Computed values

When (2,4-dimethylpentadienyl)(ethylcyclopentadienyl)ruthenium adsorbed on a full inhibitor layer of (dimethylamino)trimethylsilane (bound by SiMe3(NMe2) → SiC5H14N* + ½ H2; 1.9 per nm²), less one molecule per cell, on bare Ru(0001) surface (A = 1.57 nm² per cell) is calculated with r2SCAN+rVV10, the minimum H(molecule)–Ru(surface) distance is 2.04 Å, the height of the precursor Ru atom above the topmost heavy atom of the undisturbed layer is -0.2 Å and the sum of the Bader net atomic charges over the adsorbed molecule is -0.04 e.